Calculated properties

crystal, symmetry, case, theory, magnetic moment per atom [Bohr magnetons per atom]
Cr-Pt-Pd compound CrPtPd6, "P4/mmm, #123", -, HSE06 hybrid DFT, 0.28
Pb2YFe3O8, P4/mmm, on the lattice of Ba2YFe3O8, GAM, 1.03
iron nickel arsenide (Fe2Ni9As), "P4/mmm, #123", -, DFT (PBEsol), 0.85
Ta-Mn-Hg compound Ta3Mn8Hg, "P3m1, #156", -, rev-vdW-DF2, 0.06